Calculated properties

formula & space group & method & states at the Fermi level [per eV per atom] \\
\hline
Nb-V-Mo compound NbV$_3$Mo$_6$ & P$\bar{1}$ & DFT-r2SCAN & 0.59 \\